gaseous Hf(OtBu)3, name: tris(tert-butoxo)hafnium; B2GP-PLYP-D3(BJ)//ωB97X-D3(BJ) (remark: not checked against measurements); vertical ionization potential: 5.84 eV; adiabatic ionization energy (AIE): 5.54 eV; electron affinity (vertical): 0.33 eV; adiabatic electron affinity EA_ad: 0.39 eV; VDE of the anion: 0.45 eV